* β-Si3N4 (P63/m), Al on Si's site next to O on N's site, on the N site with 3 Si neighbours at a mean 1.73 Å, net spin 0 μB at charge 0 and 1 μB at charge -1: r2SCAN meta-GGA (remark: one charge is never the lowest (negative U); from an extrapolated curve; such values missed their lab check) relaxation energy in charge state -1, from the equilibrium geometry of charge state 0 2.40 eV
* monoclinic ZrO2 (P21/c), C on O's site, on the O site with 4 Zr neighbours at a mean 2.21 Å, net spin 1 μB at charge +1 and 0 μB at charge 0, in a metastable form at charge +1: r2SCAN meta-GGA (remark: one charge is never the lowest (negative U); such values missed their lab check) relaxation energy in charge state +1, from the equilibrium geometry of charge state 0 1.13 eV, S (q = +1, from the q = 0 geometry) 32, effective phonon energy ħΩ in charge state +1, along the +1/0 configuration coordinate 30 meV, relaxation energy in charge state 0, from the equilibrium geometry of charge state +1 1.07 eV, S (q = 0, from the q = +1 geometry) 29, effective phonon energy ħΩ in charge state 0, along the +1/0 configuration coordinate 31 meV
* 4H-SiC, V_C-P_Si associate, on the hexagonal site of Si and the quasi-cubic site of C, net spin 0 μB at charge +3 and 1 μB at charge +2, in a metastable form at charge +2: r2SCAN meta-GGA (remark: the pair isn't bound at some charges; such values missed their lab check) relaxation energy in charge state +3, from the equilibrium geometry of charge state +2 0.42 eV, S (q = +3, from the q = +2 geometry) 11, effective phonon energy ħΩ in charge state +3, along the +3/+2 configuration coordinate 33 meV, relaxation energy in charge state +2, from the equilibrium geometry of charge state +3 0.46 eV, S (q = +2, from the q = +3 geometry) 11, effective phonon energy ħΩ in charge state +2, along the +3/+2 configuration coordinate 36 meV
* ZnO, Sn_Zn defect, net spin 0 μB at charge +2 and 1 μB at charge +1: HISS (remark: such values missed their lab check) relaxation energy in charge state +2, from the equilibrium geometry of charge state +1 0.74 eV, S (q = +2, from the q = +1 geometry) 13, effective phonon energy ħΩ in charge state +2, along the +2/+1 configuration coordinate 55 meV, effective phonon energy ħΩ in charge state +1, along the +2/+1 configuration coordinate 36 meV, PL band width W(0 K) for hole capture by the +1 state 0.54 eV
* InGaZnO₄ (P2/m), Oᵢ-W_In associate, with its cations ordered, on the In site with 6 O neighbours at a mean 2.19 Å, net spin 0 μB at charge +3 and 1 μB at charge +2, in a metastable form at charge +2: r2SCAN meta-GGA (remark: one charge is never the lowest (negative U); from an extrapolated curve; such values missed their lab check) relaxation energy in charge state +2, from the equilibrium geometry of charge state +3 0.83 eV, S (q = +2, from the q = +3 geometry) 35
* rutile GeO₂, Zn_Ge defect, net spin 1 μB at charge -1 and 0 μB at charge -2: HISS (remark: such values missed their lab check) relaxation energy in charge state -1, from the equilibrium geometry of charge state -2 0.77 eV, S (q = -1, from the q = -2 geometry) 11, effective phonon energy ħΩ in charge state -1, along the -1/-2 configuration coordinate 62 meV, relaxation energy in charge state -2, from the equilibrium geometry of charge state -1 0.83 eV, S (q = -2, from the q = -1 geometry) 11, effective phonon energy ħΩ in charge state -2, along the -1/-2 configuration coordinate 66 meV
* A-type La₂O₃, Co_La defect, net spin 3 μB at charge -1 and 2 μB at charge -2, in a metastable form at charge -1: r2SCAN meta-GGA (remark: it has rearranged away from the named sites; such values missed their lab check) relaxation energy in charge state -1, from the equilibrium geometry of charge state -2 1.03 eV, S (q = -1, from the q = -2 geometry) 29, effective phonon energy ħΩ in charge state -1, along the -1/-2 configuration coordinate 30 meV, relaxation energy in charge state -2, from the equilibrium geometry of charge state -1 0.97 eV, S (q = -2, from the q = -1 geometry) 28, effective phonon energy ħΩ in charge state -2, along the -1/-2 configuration coordinate 28 meV
* monoclinic HfO2 (P21/c), Nb on Hf's site next to Si on Hf's site, net spin 1 μB at charge +2 and 0 μB at charge +1: r2SCAN meta-GGA (remark: the same atoms are lower as another defect; one charge would lose its carrier to a band; from an extrapolated curve; such values missed their lab check) relaxation energy in charge state +2, from the equilibrium geometry of charge state +1 0.77 eV, S (q = +2, from the q = +1 geometry) 22